Simulation summary

PdPtCu₂ in P4/mmm
functional: LDA
remark: doubtful: it includes the strain energy of another functional's geometry
enthalpy of mixing ΔH_mix from the Pm3̄m end members PdCu and PtCu: -11.57 meV per atom

Pd₃PtCu₄ in Im3̄m
functional: N12
remark: doubtful: it includes the strain energy of another functional's geometry
enthalpy of mixing ΔH_mix from the Pm3̄m end members PdCu and PtCu: -7.113 meV per atom